Computed values

Q: What does RPBE give for a supported Rh_6 cluster on bare TaC(100) (unreacted with the surface) (remark: the same calculation in r2SCAN+rVV10 missed its lab check; a larger cell may hold a lower, longer shape)?
A: The energy of the heaped or upright form less the flat-lying form is 0.16 eV.

Task: estimate the PBEsol result for a 3-atom Ru cluster on α-cristobalite SiO2(101) with 4.9 F per nm² (unreacted with the surface) (remark: the same calculation in r2SCAN+rVV10 missed its lab check; rests on an intact structure that is metastable against reacting with the surface).
Answer: energy of the heaped or upright form less the flat-lying form -0.32 eV

Task: estimate the RPBE result for tin cluster containing 4 atoms, supported on ruthenium(0001) (unreacted with the surface) (remark: the same calculation in r2SCAN+rVV10 missed its lab check).
Answer: energy of the heaped or upright form less the flat-lying form 1.19 eV

Task: estimate the r²SCAN+rVV10 result for a 5-atom Nb cluster on W(110) (unreacted with the surface) (remark: this method missed its lab check).
Answer: energy of the heaped or upright form less the flat-lying form 1.31 eV

Task: estimate the PBEsol result for a supported Ta_3 cluster on bare GaN(10-10) (unreacted with the surface) (remark: the same calculation in r2SCAN+rVV10 missed its lab check; rests on an intact structure that is metastable against reacting with the surface; the flat form isn't level).
Answer: energy of the heaped or upright form less the flat-lying form 1.85 eV

Q: What does HSE06+D3(BJ)//r²SCAN+rVV10 give for a 4-atom Ag cluster on bare GaAs(110) (unreacted with the surface) (remark: the same calculation in r2SCAN+rVV10 missed its lab check; the flat form isn't level)?
A: The energy of the heaped or upright form less the flat-lying form is 1.22 eV.

Q: What does r²SCAN+rVV10 give for adsorbed W cluster of size n = 6 on an isolated MoS$_{2}$ monolayer with a 1/16 fraction of S vacancies in its top S plane (unreacted with the surface) (remark: this method missed its lab check; the program warned about an electronic state; the flat form isn't level)?
A: The energy of the heaped or upright form less the flat-lying form is -1.52 eV.

Q: What does r²SCAN+rVV10 give for a 2-atom Mn cluster on monolayer WS2 (unreacted with the surface) (remark: this method missed its lab check; rests on an intact structure that is metastable against reacting with the surface; the heaped form may be barely stable, or a saddle; its magnetic state differs between methods)?
A: The energy of the heaped or upright form less the flat-lying form is 0.58 eV.

Q: What does r²SCAN+rVV10 in VASP give for Ti4 cluster adsorbed on graphene (unreacted with the surface) (remark: this method missed its lab check)?
A: The energy of the heaped or upright form less the flat-lying form is -0.62 eV.

Q: What does r²SCAN+rVV10 give for Ir_2 on TiN(111) with the next N plane completely substituted by NH groups (unreacted with the surface) (remark: this method missed its lab check; a lower flat form between the capping groups may have been missed; rests on an intact structure that is metastable against reacting with the surface; an idealized termination)?
A: The energy of the heaped or upright form less the flat-lying form is -1.48 eV.

Q: What does PBEsol give for Al_2 cluster on hydroxylated α-Al$_{2}$O$_{3}$(0001) with 15.3 bridging OH groups per nm² (unreacted with the surface) (remark: the same calculation in r2SCAN+rVV10 missed its lab check)?
A: The energy of the heaped or upright form less the flat-lying form is 0.09 eV.

Q: What does PBEsol give for a supported Ta_4 cluster on bare AlN(10-10) (unreacted with the surface) (remark: the same calculation in r2SCAN+rVV10 missed its lab check; the flat form isn't level)?
A: The energy of the heaped or upright form less the flat-lying form is 0.92 eV.

Q: What does HSE06+D3(BJ)//r²SCAN+rVV10 give for Ag ad-cluster of 6 atoms on Si(111) with full H termination, one H to each top Si atom (unreacted with the surface) (remark: the same calculation in r2SCAN+rVV10 missed its lab check; a larger cell may hold a lower, longer shape; rests on an intact structure that is metastable against reacting with the surface)?
A: The energy of the heaped or upright form less the flat-lying form is -0.09 eV.

Q: What does PBEsol give for a supported Ag_2 cluster on bare ZrN(100) (unreacted with the surface) (remark: the same calculation in r2SCAN+rVV10 missed its lab check; the program warned about an electronic state)?
A: The energy of the heaped or upright form less the flat-lying form is 0.52 eV.

Q: What does RPBE give for silver cluster containing 5 atoms, supported on copper(111) (unreacted with the surface) (remark: the same calculation in r2SCAN+rVV10 missed its lab check)?
A: The energy of the heaped or upright form less the flat-lying form is 0.25 eV.

Q: What does HSE06+D3(BJ)//r²SCAN+rVV10 give for a 6-atom Ir cluster on the β-Si$_{3}$N$_{4}$(10-10) surface terminated by 4.5 NH$_{2}$ and 4.5 NH per nm² (unreacted with the surface) (remark: the same calculation in r2SCAN+rVV10 missed its lab check; may include a change of the surface itself; an atom lies within the surface; the flat form isn't level)?
A: The energy of the heaped or upright form less the flat-lying form is -1.06 eV.

Q: What does rev-vdW-DF2 give for a 6-atom iridium nucleus on the surface of monolayer WSe$_{2}$ (unreacted with the surface) (remark: the same calculation in r2SCAN+rVV10 missed its lab check; the program warned about an electronic state)?
A: The energy of the heaped or upright form less the flat-lying form is -1.34 eV.

Q: What does PBEsol give for a 3-atom Cu cluster on bare RuAl(110) (unreacted with the surface) (remark: the same calculation in r2SCAN+rVV10 missed its lab check)?
A: The energy of the heaped or upright form less the flat-lying form is 1.36 eV.

Task: estimate the r²SCAN+rVV10 result for a 3-atom Rh cluster on Pt(111) (unreacted with the surface) (remark: this method missed its lab check; includes a change of the slab's own moment; the program warned about an electronic state; the heaped form may be barely stable, or a saddle; its magnetic state differs between methods).
Answer: energy of the heaped or upright form less the flat-lying form 2.16 eV

Q: What does r²SCAN+rVV10 give for a cluster of 4 Ti atoms on a single layer of 1T-HfS$_{2}$ (unreacted with the surface) (remark: this method missed its lab check)?
A: The energy of the heaped or upright form less the flat-lying form is 0.07 eV.

Task: estimate the PBEsol result for a cluster of 4 Cu atoms on the clean (100) surface of distorted cubic TaN (unreacted with the surface) (remark: the same calculation in r2SCAN+rVV10 missed its lab check; a soft, vacancy-free slab, unlike the real crystal).
Answer: energy of the heaped or upright form less the flat-lying form 0.56 eV

Task: estimate the PBEsol result for a 4-atom Al cluster on bare Ge(100), with buckled dimers (p(2×2)) (unreacted with the surface) (remark: the same calculation in r2SCAN+rVV10 missed its lab check; an atom lies within the surface).
Answer: energy of the heaped or upright form less the flat-lying form 0.98 eV

Task: estimate the r²SCAN+rVV10 result for iridium cluster containing 5 atoms, supported on silver(111) (unreacted with the surface) (remark: this method missed its lab check; rests on an intact structure that is metastable against reacting with the surface).
Answer: energy of the heaped or upright form less the flat-lying form 0.52 eV

Task: estimate the r²SCAN+rVV10 result for In 4-mer on monolayer hexagonal BN (unreacted with the surface) (remark: this method missed its lab check).
Answer: energy of the heaped or upright form less the flat-lying form 0.48 eV

Q: What does PBEsol give for a cluster of 4 Ru atoms on the bare (010) surface of α-MoO$_{3}$ (unreacted with the surface) (remark: the same calculation in r2SCAN+rVV10 missed its lab check; an atom lies within the surface)?
A: The energy of the heaped or upright form less the flat-lying form is 1.34 eV.

Task: estimate the HSE06+D3(BJ)//r²SCAN+rVV10 result for a supported Cu_2 cluster on bare MgO(100) (unreacted with the surface) (remark: the same calculation in r2SCAN+rVV10 missed its lab check).
Answer: energy of the heaped or upright form less the flat-lying form -0.22 eV

Task: estimate the PBEsol result for 2-atom rhodium cluster on the (111) surface of rhodium (unreacted with the surface) (remark: the same calculation in r2SCAN+rVV10 missed its lab check).
Answer: energy of the heaped or upright form less the flat-lying form 2.69 eV

Q: What does PBEsol give for a cluster of 2 Au atoms on the bare monoclinic HfO$_{2}$(-111) surface (unreacted with the surface) (remark: the same calculation in r2SCAN+rVV10 missed its lab check)?
A: The energy of the heaped or upright form less the flat-lying form is 0.57 eV.

Q: What does rev-vdW-DF2 give for a 2-atom molybdenum nucleus on the surface of monolayer MoTe$_{2}$ (unreacted with the surface) (remark: the same calculation in r2SCAN+rVV10 missed its lab check; rests on an intact structure that is metastable against reacting with the surface)?
A: The energy of the heaped or upright form less the flat-lying form is 0.26 eV.

Task: estimate the rev-vdW-DF2 result for a 5-atom W cluster on monolayer MoSe2 (unreacted with the surface) (remark: the same calculation in r2SCAN+rVV10 missed its lab check).
Answer: energy of the heaped or upright form less the flat-lying form -2.36 eV